Computed values

HSE06-D3(BJ)//r²SCAN+rVV10 with a ωB97M-V cluster correction predicts that the etch step (*O)SiF3 + HF(g) + NH3(g) → *OH + NH3(g) + SiF4(g) (HF breaking the last Si-O back bond, with NH3 as the proton's relay) on α-cristobalite SiO2(101) with 4.9 single silanols per nm² (1.63 nm² cell) (remark: r2SCAN+rVV10 missed its lab check on barriers; a barrierless path may exist; a higher saddle may lie on the way; a lower path may exist; the saddle covers only a later part of the step; the saddle covers only part of the step) has a reverse barrier (from an intermediate) of 0.45 eV. r²SCAN+rVV10 predicts that the etch step *SH + *SH → *S + H2S(g) (H2S forming from SH and a neighbouring SH; once the site has reacted with 2 HCl) on clean zincblende ZnS(110) (1.22 nm^2 surface supercell) (remark: not checked against measurements; a higher saddle may lie on the way; a spin crossing wasn't calculated; other bonds change too; the initial surface may have a lower form; the path doesn't form the gaseous product; the saddle covers only a later part of the step; the saddle covers only part of the step) has a reverse barrier (from the adsorbed products) of 0.87 eV. RPBE//r²SCAN+rVV10 gives the reaction Mg(C5H5)2(g) + H* → MgC5H5* + C5H6(g) (exchange with a surface group; the molecule's C atom bonds to the surface group's H atom, and the rest of the molecule stays on the surface) at a surface N adatom on 2×2-reconstructed Al₀.₂₅Ga₀.₇₅N(0001) surface with N adatoms and H coverage (periodic surface cell, 1.04 nm²) (remark: not checked against measurements; a higher saddle may lie on the way; one random arrangement of the alloy; the saddle covers only a later part of the step; the saddle covers only part of the step) a reverse barrier (from the adsorbed products) of 0.85 eV. rev-vdW-DF2//r²SCAN+rVV10 gives the reaction Ti(NMe2)4 → Ti(NMe2)3* + NMe2* (dissociative adsorption) on InP(110) surface without adsorbates (periodic surface cell, 1.47 nm²) (remark: r2SCAN+rVV10 missed its lab check on barriers; a higher saddle may lie on the way; the saddle covers only a later part of the step; the saddle covers only part of the step; the saddle may be that of another motion) a reverse barrier of 0.09 eV. r²SCAN+rVV10 gives the reaction O-SiH2(NHtBu)* + H2O → O-SiH2(OH)* + tBuNH2 (co-reactant's ligand exchange; following O-H* + SiH2(NHtBu)2 → O-SiH2(NHtBu)* + tBuNH2; the grafted Si is bonded to two O of the surface) on hydroxylated (1̄11) surface of monoclinic HfO₂, bearing 2.3 terminal and 2.3 bridging OH groups per square nanometre (periodic surface cell, 1.31 nm²) (remark: this method missed its lab check on barriers; a higher saddle may lie on the way; other bonds change too; the barrier may be largely the molecule's release from another site) a reverse barrier (from the adsorbed products) of 1.72 eV. HISS predicts that a Ga dangling bond (backed by three As) near the interface of Al2O3 on In0.5Ga0.5As(110) (0.8 Å into the In0.5Ga0.5As from interface 2, the lower (110) face of In0.5Ga0.5As against Al2O3, total charge 0, reaction: Ga-H → bare Ga + H in a nearby bond) (remark: one path at one site in one model; the bonds that change differ from those named; the products have a lower arrangement; not checked against measurements) has a reverse barrier of 0.51 eV and a reaction energy (final less initial state) of 1.17 eV. HISS predicts that an O vacancy in the near-interface region of crystalline monoclinic HfO₂(001) on amorphous SiO₂ (5.9 Å into the monoclinic HfO2 from interface 2, total charge +1, reaction: H in the O vacancy → the vacancy + H on a nearby anion) (remark: one path at one site in one model; the end is hardly a minimum; the products have a lower arrangement; not checked against measurements) has a reverse barrier of 0.03 eV and a reaction energy (final less initial state) of 3.36 eV. HSE06-D3(BJ)//r²SCAN+rVV10 with a ωB97M-V cluster correction predicts that the etch step (*N)SiF3 + H(g) → *N• + SiHF3(g) (H• breaking the last Si-N back bond, from the Si side; once the site has reacted with 2 HF) on β-Si₃N₄(0001) slab capped with 6.0 NH₂/nm² and 6.0 NH/nm² (supercell cross-section 1.50 nm²) (remark: r2SCAN+rVV10 missed its lab check on barriers; a lower path may exist; any barrier to the etchant's arrival is left out; semilocal DFT tends to lower or remove radicals' barriers; the saddle covers only a later part of the step; the saddle covers only part of the step) has a reverse barrier (from the adsorbed products) of 0.34 eV. RPBE//r²SCAN+rVV10 gives the reaction O-H* + Ta(NMe2)5 → O-Ta(NMe2)4* + HNMe2 (first ligand exchange) on hydroxylated In₂O₃ (bixbyite) (111), 3.4 bridging OH/nm^2 (periodic surface cell, 1.78 nm²) (remark: r2SCAN+rVV10 missed its lab check on barriers; a barrierless path may exist; charge probably enters the slab's conduction band, so it's sensitive to the k-mesh and method) a reverse barrier (from the adsorbed products) of 0.90 eV. RPBE//r²SCAN+rVV10 gives the reaction SiH2Cl2(g) → SiHCl2* + H* (dissociative adsorption; SiHCl2 goes to the B atom and H to the Ge atom) at the two atoms of one dimer (bare Ge and bare B) on clean Ge(001)-2x1 (periodic surface cell, 2.56 nm²) (remark: r2SCAN+rVV10 missed its lab check on barriers; a higher saddle may lie on the way; one fragment hasn't reached its own site; other bonds change too; the saddle covers only a later part of the step; the saddle covers only part of the step) a reverse barrier of 1.06 eV. r²SCAN predicts that a Si dangling bond (backed by two Si and one Ge, a centre of the Pb family) near the interface of SiO₂ on biaxially strained Si₀.₇₅Ge₀.₂₅(001) (in-plane lattice constant of Si) (0.9 Å into the Si0.75Ge0.25 from interface 1, total charge 0, reaction: Si-H + H2S → Si-SH + H2) (remark: one path at one site in one model; the products have a lower arrangement; not checked against measurements) has a reverse barrier of 1.05 eV. HSE06-D3(BJ)//r²SCAN+rVV10 with a ωB97M-V cluster correction gives the etch step (*Si)SiCl3 → *SiCl + SiCl2(g) (SiCl2 leaving; once the site has reacted with 2 HCl) on Si(110), with one H on each top Si atom (1.25 nm² cell) (remark: r2SCAN+rVV10 missed its lab check on barriers; a higher saddle may lie on the way; a lower path may exist; may include the relief of strain in an etched pit; other bonds change too) a reverse barrier (from the adsorbed products) of 1.67 eV. RPBE//r²SCAN+rVV10 gives the etch step *GaCl + HCl(g) → *GaCl-Cl + H (on 1 As), where Cl is shared with Ga (HCl splitting its H-Cl bond; once the site has reacted with 1 HCl) on (110) face of GaAs with no preadsorbed species (supercell cross-section 1.35 nm²) (remark: not checked against measurements; a barrierless path may exist; a higher saddle may lie on the way; a lower path may exist; the molecule first splits at other atoms; the saddle covers only a later part of the step; the saddle covers only part of the step) a reverse barrier of 0.18 eV. RPBE//r²SCAN+rVV10 predicts that the reaction O-H* + TaCl5 → O-TaCl4* + HCl (first ligand exchange) on amorphous Ta₂O₅ with a surface OH concentration of 4.7 per nm² (periodic surface cell, 1.27 nm²) (remark: r2SCAN+rVV10 missed its lab check on barriers; one patch of a glass that a learned potential made; other bonds change too) has a reverse barrier (largest rise from a minimum to a saddle) of 0.08 eV. r²SCAN gives dangling bond on a silicon atom with two Si and one O nearest neighbors, in the vicinity of the Al₂O₃/Si(001) interface (0.6 Å into the Si from interface 1, the upper (001) face of Si against Al2O3, total charge +1, reaction: Si-H → bare Si + H in a nearby bond) (remark: one path at one site in one model; the same calculation in HSE06 missed its lab check) a reverse barrier of 0.73 eV. HISS predicts that the arsenic dangling bond with two Ga back-bond neighbors near the interface between Al₂O₃ and As-terminated GaAs(001) (0.7 Å into the GaAs from interface 1, the upper As-terminated (001) face of GaAs against Al2O3, total charge 0, reaction: As-H + H′2 → As-H′ + HH′) (remark: one path at one site in one model; an end point may not be fully relaxed; more than one step, with one saddle converged; not checked against measurements) has a reverse barrier of 1.43 eV. rev-vdW-DF2//r²SCAN+rVV10 predicts that the etch step (*Ge)2(*GeH)GeCl + Cl(g) → (*Ge)2GeCl2 + *GeH• (Cl• breaking the Ge-Ge dimer bond) on Ge(100)-(2×1) slab fully H-capped at the dimers, one H per dimer atom (1.28 nm^2 surface supercell) (remark: r2SCAN+rVV10 missed its lab check on barriers; a barrierless path may exist; a lower path may exist; its electronic state is in doubt; semilocal DFT tends to lower or remove radicals' barriers; the etchant has already bound at the start; the saddle covers only part of the step; the saddle may be that of another motion) has a reverse barrier of 0.15 eV. HSE06-D3(BJ)//r²SCAN+rVV10 predicts that the reaction O-H* + SiMe3(NMe2) → O-SiMe3* + HNMe2 (first ligand exchange) on hydroxylated anatase-phase TiO₂ (001), terminal OH site density 4.7 per nm² (periodic surface cell, 1.28 nm²) (remark: r2SCAN+rVV10 missed its lab check on barriers; a barrierless path may exist; a higher saddle may lie on the way; a lower path may exist; the saddle covers only a later part of the step; the saddle covers only part of the step) has a reverse barrier (from the adsorbed products) of 1.12 eV. rev-vdW-DF2//r²SCAN+rVV10 predicts that the etch step *Al + *NH2 + HF(g) + NH3(g) → *Al-F + NH3(g) + NH3(g) (HF turning NH2 into NH3, with NH3 as the proton's relay) on (101̄0) surface of AlN with one NH₂ bonded to each outermost aluminum atom and one H to each outermost nitrogen atom (supercell cross-section 0.93 nm²) (remark: not checked against measurements; a barrierless path may exist; a higher saddle may lie on the way; the saddle covers only a later part of the step; the saddle covers only part of the step) has a reverse barrier (from the adsorbed products) of 0.36 eV. HISS gives a Si dangling bond (backed by two O and one Si) near the interface of SiO2 on Si(110) (1.4 Å into the amorphous SiO2 from interface 1, total charge 0, reaction: Si-H + NH3 → Si-NH2 + H2) (remark: one path at one site in one model; an end point may not be fully relaxed; more than one step, with one saddle converged; not checked against measurements) a reverse barrier of 2.18 eV. HSE06-D3(BJ)//r²SCAN+rVV10 gives the etch step *GaF + *NH + HF(g) + HF(g) → *GaF-F + *NH-H + HF(g) (HF splitting its H-F bond over GaF and NH, with a second HF as the proton's relay) on GaN(101̄0) surface with one terminal Ga-F bond per top-layer Ga and one terminal N-H bond per top-layer N (supercell cross-section 0.99 nm²) (remark: not checked against measurements; a higher saddle may lie on the way; a lower path may exist; the saddle covers only a later part of the step; the saddle covers only part of the step) a reverse barrier (from the adsorbed products) of 0.26 eV. ωB97M-V//r²SCAN+rVV10 gives the reaction O-InEt2* + H2O → O-InEt(OH)* + C2H6 (co-reactant's ligand exchange; following O-H* + InEt3 → O-InEt2* + C2H6; the grafted In is bonded to one O and two OH of the surface) on hydroxylated β-Ga₂O₃(010) surface (5.8 terminal OH nm⁻², 5.8 bridging OH nm⁻²) (periodic surface cell, 1.37 nm²) (remark: r2SCAN+rVV10 missed its lab check on barriers; a higher saddle may lie on the way; a lower path may exist; the saddle covers only a later part of the step; the saddle covers only part of the step) a reverse barrier (from the adsorbed products) of 1.60 eV. HISS predicts that a Ge dangling bond (backed by two Ge and one O) near the interface of GeO2 on Ge(001) (0.9 Å into the Ge from interface 1, total charge 0, reaction: Ge• + HF → Ge-F + H) (remark: one path at one site in one model; a route with other bond changes is lower; the path isn't fully converged; the climb out of an intermediate well exceeds this barrier; more than one step, with one saddle converged; the path dips below its end; not checked against measurements) has a reverse barrier of 0.35 eV. RPBE//r²SCAN+rVV10 gives the etch step *RuO3 + *O → RuO4(g) (the Ru is an adatom, and takes O from the terrace) on Ru(0001) with a terrace O density of 1.0 per nm² (1.01 nm^2 surface supercell) (remark: not checked against measurements; a higher saddle may lie on the way; a structure isn't fully relaxed; its electronic state is in doubt; the saddle may be that of another motion) a reverse barrier (from the adsorbed products) of 0.00 eV.